Computed values

Crystal & Symmetry & Functional & Remark & Mixing enthalpy with respect to Fm-3m CaTe and Fm-3m PbTe [meV atom⁻¹] \\
\hline
CaPbTe$_{2}$ & P4/mmm & PBEsol & doubtful & 15.92 \\